Calculated properties

formula; symmetry; system; method; calculated Eg (direct) [eV]
SnPb3Se2Te2; #42; -; MGGAC; 0.443
B3N2P; I-4m2; -1.6% uniaxial strain along [110]; GGA-PBEsol; 1.385
ordered Ga0.75Al0.25P0.75As0.25; #25; -; HSE; 2.196
ZrSnPtS6; #156; -; DD-RSH-CAM; 2.092